Simulation summary

With r²SCAN, we obtain for a (111)-oriented LiF surface (Fm-3m, cubic) (16.1 Å thick slab, stepped cut, 5.64 × 5.64 Å surface cell, γ = 60°) (remark: a lower structure may be missing; may depend on the slab's thickness; may be a surface state) a smaller of the 2 distinct ionization energies of 6.86 eV and an ionisation potential, upper of its 2 distinct values of 8.72 eV.